Simulation summary

Calculations on In7AlP3Sb5 [P3m1] (+1.6% biaxial strain in the (0001) plane) with PET-OMAD-S (machine-learned potential) yield a V/N of 30.9 Å3/atom.

With PET-OMat-S (machine-learned potential), we obtain for WNb [Cmmm, orthorhombic] (uniaxial [010] strain of +1.5%, laterally clamped) (remark: without LO-TO splitting) a maximum zone-center phonon frequency (no LO-TO splitting) of 211 cm^-1.